1. ordered Hf0.5Zr0.5WC (P3m1), 1 + 1 superlattice: r²SCAN (remark: doubtful: it includes the strain energy of another functional's geometry) heat of formation -0.45 eV/atom
2. ordered In0.5Ga0.25Al0.25As (P-4m2): MS2 (remark: doubtful: it includes the strain energy of another functional's geometry) heat of formation -0.33 eV/atom